Calculated properties

With r2SCAN, we obtain for Tl2ScGaSe4 in P2/m a density ρ of 6.44 g/cm³, a decomposition energy (negative if stable) of 59 meV atom⁻¹ and a cohesive energy of the solid of 3.66 eV per atom.